First-principles data

formula	system	method	remark	result
a-InGaZnO4 (low density, 5.53 g/cc)	In atom (bonded to 6 O; 3.09 Å from the defect) at interstitial H (charge -1; as a hydroxyl; nearest metals Zn at 2.6 Å, In at 2.8 Å, Ga at 2.9 Å, Ga at 2.9 Å and In at 3.1 Å)	DFT-r2SCAN	such values missed their lab check, which had only other elements; a learned potential made the glass; it may ionize in a larger cell; metals trap two of the electrons, and in HSE06 such forms are almost never as stable as charge +1	C_Q (e²qQ/h) of ¹¹⁵In -148 MHz; quadrupolar asymmetry parameter η_Q 0.60
O-covered Pt(111) at a coverage of 3.7 O atoms/nm², starting from the clean surface	0.80 nm² cell	r2SCAN+rVV10	r2SCAN+rVV10's magnetism here may be an artefact	mean Bader atomic charge q_B of added fcc-site O bonded to 3 neighboring Pt -0.73 e; avg. O-Pt bond length (fcc hollow, added O bonded to 3 Pt) 2.019 Å
dissociation of adsorbed TiF3 into adsorbed TiF2 and F on the N/Ti-terminated TiN(100) surface	-	harmonic transition-state theory on r2SCAN+rVV10//rev-vdW-DF2	the same calculation in rev-vdW-DF2 missed its lab check on barriers	log10 of the forward rate coefficient in s⁻¹ at 200 °C -1.7; log10 of the forward rate coefficient in s⁻¹ at 300 °C 0.8; log10 of the forward rate coefficient in s⁻¹ at 400 °C 2.5; log10(k_rev/s⁻¹) at 300 °C, per site at unit coverages 4.6
a-In–Ga–Zn–O with cation ratio In:Ga:Zn = 3:1:2	O atom (bonded to 2 In and 1 Zn at 1.94 to 2.14 Å), defect-free, quenched sample 5	HSE06 on r2SCAN geometries	such values missed their lab check; a learned potential made the glass; the sign means little, as η is near 1	¹⁷O NMR quadrupolar coupling parameter C_Q -6.02 MHz